crystal, theory, remark, grain boundary energy [J/m²], excess volume per area [Å]
the Σ9 (552)/(-1-12)[1-10] asymmetric tilt grain boundary in bcc Ta, r2SCAN, this method missed its lab check; may depend on the cell's size, 1.338, 0.22